At the DFT-r2SCAN level, InNi2Hf2Sb (I-42d, No. 122) shows a mean atoms-in-molecules (AIM) basin volume for Hf of 15.2 Å3, a mean atoms-in-molecules (AIM) basin volume for Ni of 17.0 Å3, a mean atoms-in-molecules (AIM) basin volume for In of 22.4 Å3 and a mean atoms-in-molecules (AIM) basin volume for Sb of 25.3 Å3.
At the DFT-r2SCAN level, V4SrBaN8 (P-31m, No. 162) shows an enthalpy of formation of -1.19 eV per atom.
According to r²SCAN+rVV10 shifted to the HSE06 gap, C12H9BrN4O (P-1) has a long-wavelength limit of the optical refractive index n∞ of 1.93, an electronic dielectric constant of 3.73, a 589 nm refractive index of 2.05, an optical birefringence (λ → ∞) of 0.748, a double refraction for 589 nm light of 0.961 and an absorption threshold for vertical transitions at α = 1 μm⁻¹ of 3.15 eV.
According to DFT-r2SCAN, LiBaBS3 (P21/c) has a non-SOC r2SCAN band gap of 2.48 eV.